Calculated properties

## Hf2InB (space group P63/mmc)
r2SCAN meta-GGA results
shear modulus μ: 71 GPa
tensile modulus: 176 GPa